Simulation summary

Calculations on a random alloy of CdSeS (S content 37.1%) in F-43m with HSE06 yield a computed band gap with spin-orbit coupling of 1.62 eV and a computed gap bowing of 0.18 eV.

With r2SCAN, we obtain for the (100) surface plane of GaAlP2 in P-4m2 (AlP-terminated, with GaP beneath, from the bulk band edges) an ionization potential of 5.65 eV.

Calculations on Cl_O in scheelite-type CaMoO4 in I4_1/a with HSE06 (remark: further charges may be stable) yield a zero phonon line (hole capture at charge 0) of 3.16 eV, a relaxation energy (hole capture at charge 0) of 0.99 eV, a mean phonon energy (hole capture at charge 0) of 84 meV, a lower bound on the Huang Rhys factor (hole capture at charge 0) of 11.7, a classical barrier to nonradiative capture (hole capture at charge 0) of 1.18 eV and an emission peak if radiative (hole capture at charge 0) of 2.17 eV.

Calculations on the (110) surface of Mg2GaSbN4 in Pmn21 (ending in GaN over MgN, from the bulk band edges) with HSE06 yield an ionization potential of 5.85 eV.

Calculations on the (Mg_Ga + F_O) complex in β-Ga2O3 in C2/m with HSE06 yield a net spin moment (charge +1) of 1 μB and a net spin moment (charge 0) of 0 μB.

Calculations on the (10-3) surface plane of VS3 in P2_1/m (terminated by S (out of VS), with S, S, V (out of VS) and VS beneath, from the bulk band edges) with HSE06 yield an ionization potential of 5.82 eV.

Calculations on LiCrBr4 in P2/m with r2SCAN+U+rVV10 yield a magnetic moment of 0.00 μB/atom.

Calculations on the (010) surface plane of Dy3GaS6 in Cmc2_1 (terminated by 2 S, with S beneath) with r2SCAN (remark: 4f levels left out) yield a filled surface states above valence top of 1.12 eV and a tensile surface stress averaged over directions of -0.8 N/m.

Calculations on the (10-11) surface plane of Ca3Mg2Cu2Sb4 in P-3m1 (Cu-terminated, with Sb, Ca, Mg and Sb beneath) with r2SCAN+rVV10 yield a surface energy of 0.78 J/m2.

With HSE06, we obtain for the (11-20) surface of Mg3In2Se6 in R3 (ending in In2Se3 over Mg2Se2, from the bulk band edges) an ionization potential of 6.44 eV.

With r2SCAN, we obtain for a dilute P solute in cubic FeGe (remark: it replaces Ge) a heat of solution at saturation of 0.37 eV and a change of volume of -3.8 Å³ per solute atom.

With r2SCAN+rVV10 with HSE06 band edges, we obtain for Cd_Hg in MgHgCd2Se4 in I-42m (optimal growth conditions for forming the defect) a formation energy with Fermi level in mid gap of -0.08 eV.

Calculations on a random alloy of Sr(Gd0.25Y0.75)2O4 in Pnma with HSE06 yield a computed band gap of 5.24 eV.

Calculations on Ba_Zr in Ba7Zr(BO3)6 in R-3 with r2SCAN with HSE06 band edges (remark: further charges may be stable) yield a unpaired electrons (charge -1) of 1 and a unpaired electrons (charge -2) of 0.00.

With r2SCAN+rVV10, we obtain for the (112) surface plane of SrCuPS4 in I-4 (S-terminated, with SrCuP beneath, from the bulk band edges) an ionization potential of 5.61 eV.

With r2SCAN+rVV10 with HSE06 band edges, we obtain for Te_Sb in stibnite Sb2S3 in Pnma (Wyckoff position 4c at (0.03, 0.25, 0.17), growth conditions giving the defect its lowest formation energy) a formation energy with Fermi level in mid gap of 0.41 eV.

With r2SCAN, we obtain for the (110) surface of ScIn(PO4)2 in I-4m2 (ending in 2 O over ScP, from the bulk band edges) an electron affinity of 3.81 eV.

Calculations on the (110) surface plane of UCr2Al20 in Fd-3m (terminated by half a plane of CrAl, with 2 Al beneath) with r2SCAN yield a work function of 4.26 eV.

With r2SCAN, we obtain for the (001) surface plane of Gd11Y5O24 in C2 (GdO2-terminated, with O, 2 Y, O, GdO2, GdO3 and GdY beneath, from the bulk band edges) an ionization potential of 5.07 eV.

With r2SCAN, we obtain for the (001) surface plane of Sr2Fe2OSe2F2 in I4/mmm (terminated by half a plane of Se, with Fe2O beneath, from the bulk band edges) an electron affinity of 4.86 eV.

With r2SCAN, we obtain for the (001) surface plane of FeSnOS in P4/nmm (Sn-terminated, with S beneath) a work function of 3.72 eV.

Calculations on the (Sr_La + N_O) complex in hexagonal La2O3 with r2SCAN (remark: the host may rearrange around N_O–Sr_La(+1); the host may rearrange around N_O(+2)) yield a binding energy (positive if they attract) (N_O(+2) + Sr_La(-1) → N_O–Sr_La(+1)) of 0.43 eV.

With HSE06, we obtain for the (001) surface plane of Ag2HgGeTe2Se2 in C2 (terminated by half a plane of Hg, with Te beneath, from the bulk band edges) an ionization potential of 5.31 eV.

With HSE06, we obtain for Bi vacancy in HoPdBi in F-43m (remark: 4f levels left out) a transition level above valence band (+1/0) of 0.14 eV and a transition level below conduction band (+1/0) of 0.00 eV.

Calculations on the (110) surface of Cu2HfIn in Fm-3m (ending in Cu2HfIn over Cu2HfIn) with r2SCAN yield a tensile surface stress averaged over directions of 2.5 N/m.

With r2SCAN, we obtain for NaCuTiS3 in Pnma a computed least direct gap of 0.29 eV.

With r2SCAN, we obtain for a self-trapped hole in InAlN2 in I-42d (remark: no self-trapped carrier was found) a trapping energy of 0.00 eV.

Calculations on the (10-10) surface plane of Ca3Pd2 in R-3 (Ca2Pd-terminated, with Pd beneath) with r2SCAN yield a surface energy of 0.74 J/m2.

Calculations on SrZnO2 in Pnma with r2SCAN with HSE06 band edges yield a p type limit above valence band of 0.34 eV and a n type limit below conduction band of 0.13 eV.

With r2SCAN+rVV10 with HSE06 band edges, we obtain for Pb_Bi in Cs3Bi2Br9 in P-3m1 (optimal growth conditions for forming the defect) a formation energy with Fermi level at valence band top (charge +1) of 1.00 eV, a formation energy with Fermi level at valence band top (charge 0) of 1.05 eV and a formation energy with Fermi level at valence band top (charge -1) of 2.25 eV.

Calculations on the (111) surface plane of C15 HfFe2 in Fd-3m (Hf-terminated, with Fe beneath) with r2SCAN yield a work function of 3.81 eV.

With r2SCAN+rVV10, we obtain for the (001) surface plane of C10H4O4Pb in P-1 (terminated by Pb (out of PbO), with O (out of HO), H (out of HO), O (out of PbO) and C beneath) an outer atoms move out from slab middle (Pb) of -0.09 Å.